First-principles data

1. Sn4S3SeTe4 (P3m1), Bi substituting for Sn (site 1 of 4), 1 in 12: r2SCAN+D3(BJ) density of states within about 0.4 eV of the Fermi level 0.291 states/eV per atom
2. MoTiC (No. 160), neutral missing Ti atom (V_Ti) (site 1 of 2), pure-element reservoirs, 24-atom supercell: DFT (LDA) (remark: doubtful: it includes the strain energy of another functional's geometry) defect formation energy 4.60 eV
3. (100)-oriented AlZn2BaGe surface (No. 107), 8.9 Å thick: HISS+SOC (remark: doubtful: it includes the strain energy of another functional's geometry) surface energy 0.84 J/m²
4. CuAuCa2P2 (No. 187), neutral missing P atom (V_P) (next to 3 Cu), pure-element reservoirs, 24-atom supercell: OFR2 (remark: doubtful: it includes the strain energy of another functional's geometry) defect formation energy 3.81 eV
5. BaZn5 (Cmcm), Ga substituting for Zn (site 2 of 3), 1 in 20: DFT (r2SCAN) lattice constant a 10.79 Å, lattice constant b 8.281 Å, lattice constant c 5.290 Å, mean distance from the doped site to its 8 nearest neighbours 2.644 Å, change in volume per atom 0.244 %
6. D022 titanium trialuminide, Li replacing Al (Li_Al) (site 1 of 2), 1/27 substitution: hybrid DFT (HSE06) substitution energy 1.33 eV
7. (001)-oriented Y3PSb2 surface (No. 139), 8.9 Å thick: MACE-MPA-0 (machine-learned potential) surface energy 0.45 J/m²
8. (010)-oriented Sn4RhLa2 surface (No. 38), 4.6 Å thick: hybrid DFT (HSE06) work function 3.23 eV
9. Pb4SnS4Te (I4mm): hybrid DFT (HSE06) lattice constant a 4.245 Å, lattice constant c 32.00 Å, density 6.933 g/cm³, mean distance to the nearest neighbour 2.826 Å, mean distance from Te to its 6 nearest neighbours 3.286 Å
10. (001)-oriented Zn3CaGe2 surface (No. 12), 13.5 Å thick: DFT-PBEsol surface energy 0.66 J/m²
11. ordered PbS0.25Se0.75 (No. 11), neutral missing S atom (V_S), 32-atom supercell: hybrid DFT (HSE06) mean outward shift of the defect site's first shell of neighbours -0.076 Å, largest shift of a host atom 0.334 Å
12. InCu2O4 (No. 88), neutral interstitial He atom (He_i), 28-atom supercell: MS-PBEl density of states within about 0.4 eV of the Fermi level 0.197 states/eV per atom, spin polarisation near the Fermi level 48.59 %, largest spin moment on one atom 0.544 μB
13. (100)-oriented tantalum diarsenide surface (No. 139), 10.2 Å thick: MS1 work function 4.33 eV
14. Co6NiMnB4 (No. 38): mBEEF (remark: doubtful: it includes the strain energy of another functional's geometry) energy of mixing from MnCo3B2 and NiCo3B2 in the Fmm2 structure 13.57 meV/atom
15. Sn2CdPb2S5 (No. 12): DFT (r2SCAN) theoretical widest gap near the Fermi level 0.451 eV, theoretical gap between filled and empty levels 0.451 eV
16. Ag5Pd3 (No. 65), In replacing Ag (In_Ag) (site 2 of 3), 1/20 substitution: MS-PBEl (remark: doubtful: it includes the strain energy of another functional's geometry) substitution energy -1.38 eV
17. SnPS3, Tl replacing Sn (Tl_Sn) in a sheet, 16.7% Tl-doped: hybrid DFT (HSE06) (remark: doubtful: the k-mesh, or the interpolation on it, may be too coarse) theoretical widest gap near the Fermi level 1.789 eV, net spin moment of the cell 1 μB, largest spin moment on one atom 0.088 μB
18. AlCuCo (No. 216), Li replacing Cu (Li_Cu), 1/16 substitution: DFT-PBEsol (remark: doubtful: the cells may be in different spin or electronic states, so their differences needn't come from the stated change) substitution energy 0.81 eV
19. YScPd4Sn2 (R-3m): PET-OMAD-S (machine-learned potential) shear modulus (Hill average) 33.64 GPa, Young's modulus (Hill average) 92.00 GPa, elastic constant C11 186.9 GPa, elastic constant C12 96.00 GPa, elastic constant C13 86.03 GPa, elastic constant C33 144.3 GPa
20. La6ZnIn5 (Cmmm), (100) surface, 8.2 Å film: DFT-PBEsol theoretical band gap 0.00 eV
21. PdIrNb2 (No. 123): DFT-PBEsol bulk modulus 241 GPa
22. Mg4Sc5Al (P4/mmm), (110) surface, 9.9 Å film: DFT (r2SCAN) mean distance to the nearest neighbour 3.028 Å, distance between the film's outermost nuclei 7.914 Å, shortest distance between two atoms 2.910 Å
23. In3Ga3STe5 (Cm), sheet, 2 layers: HISS (remark: doubtful) electron affinity 3.78 eV
24. MgAuBiTe3 (P21/m), (110) surface, 7.8 Å film: optB86b-vdW ionization potential 5.04 eV